DFT results

cristobalite-type BAsO₄, neutral antisite boron on the arsenic sublattice, periodic cell with 30 atoms by DFT (LDA) => net μ_spin per cell 2 μB, highest spin moment of any atom 0.415 μB
Mn3Ir (space group P63/mmc) by PBE+rVV10L (remark: doubtful: it includes the strain energy of another functional's geometry) => E_form -0.17 eV atom⁻¹
trigonal NbLiO₃, neutral native oxygen interstitial, 40-atom supercell, referenced to the pure elements by DFT-PBE => formation energy E_f 1.70 eV
fluorite SrF2 (space group Fm-3m), neutral Sr vacancy, 24-atom cell, F-rich by RPBE (remark: doubtful: it includes the strain energy of another functional's geometry) => formation energy E_f 1.84 eV